DFT results

Within r2SCAN+rVV10, an I atom (bonded to 3 Cu of the surface; one of 3 alike) of reacted InI3 (split into In (on Cu) and 3 × I (on Cu)) on Cu(111) (clean surface) (coverage 1.14 per nm²) (remark: other products may be lower) is found to have a minimum I–Cu bond distance to the substrate of 2.69 Å, an I-Cu bond length to surface (max) of 2.70 Å and a vertical position with respect to the top non-H surface atom prior to adsorption of 2.3 Å.